Calculated properties

Cu$_{4}$Li$_{13}$Cl$_{9}$ in Cmmm / rev-vdW-DF2 / formation energy: -1.35 eV per atom
Rb2LiNiH6 in P-3m1 / r2SCAN meta-GGA / formation energy: -0.28 eV per atom
Si15C17 in I-43m / r2SCAN meta-GGA / formation energy: -0.18 eV per atom
InMg$_{2}$Sr$_{2}$ in Immm / DFT (PBEsol) / formation energy: -0.20 eV per atom
Sn$_{3}$KSbTe$_{5}$ in R3m / r²SCAN+rVV10 / formation energy: -0.41 eV per atom
In$_{37}$Cd$_{2}$Rh$_{5}$ in P422 / r2SCAN meta-GGA / formation energy: -0.14 eV per atom
Pb$_{3}$SrTe$_{2}$I$_{4}$ in P$\bar{3}$m1 / vdW-DF3-opt2 / formation energy: -0.85 eV per atom
BaB$_{2}$C$_{6}$ in P6/mmm / r2SCAN meta-GGA / formation energy: -0.25 eV per atom
Hf$_{2}$RbSe$_{6}$ in Immm / r²SCAN+rVV10 / formation energy: -1.31 eV per atom
Cs2Sr2W3O12 in P213 / r2SCAN meta-GGA / formation energy: -2.65 eV per atom
SnHg$_{3}$F$_{6}$ in Pa$\bar{3}$ / r2SCAN meta-GGA / formation energy: -1.87 eV per atom
GaAuBa in P6$_{3}$/mmc / r2SCAN meta-GGA / formation energy: -0.66 eV per atom